First-principles data

crystal, symmetry, system, theory, remark, result
beta-oxygen, -, "under biaxial strain of +2% in the (0001) plane, other dimensions fixed", HSE06+D3, doubtful: two programs disagree under rVV10, mean nearest-neighbour (NN) spacing 1.210 Å; minimum first-shell distance around O 1.210 Å; maximum first-shell bond length around oxygen 1.210 Å
TlIn4I5, R-3m, -, vdW-DF3-opt2, doubtful, directionally averaged hole effective mass (harmonic mean) 0.320 m_0
1T-silicon ditelluride, "P3̄m1, no. 164", "ε_[112̄0] = +1.5%, uniaxial", r2SCAN+D3(BJ), -, average lateral strain -0.587 %
CH₇Ga₃O, "P1̄, no. 2", under 1.5 GPa pressure, rVV10, -, lattice parameter a 6.157 Å; unit cell dimension b 6.464 Å; calculated density 2.668 g/cm³; mean nearest-neighbour (NN) spacing 1.502 Å; minimum first-shell distance around H 1.547 Å; maximum first-shell bond length around hydrogen 1.757 Å
Fe5Zn, Cmmm, -, MACE-MPA-0 (machine-learned potential), -, GH 69.71 GPa; isotropic Young's modulus in the Voigt–Reuss–Hill (VRH) scheme 184.3 GPa; Hill-averaged Poisson ratio 0.322; aggregate compressional wave velocity VP 5.812 km s⁻¹; transverse elastic wave velocity in the polycrystal 2.978 km s⁻¹; ΘD (elastic) 432.2 K
KH₂PO₃Te, "Cm, no. 8", -, GGA-PBEsol, -, mean atomic volume 16.3 Å^3/atom
MnMo₇, "P4/mmm, no. 123", -, PET-OMat-S (machine-learned potential), -, bulk modulus K 221 GPa
UCr4C4, I4/m, -, GGA-PBEsol, -, formation energy -0.24 eV per atom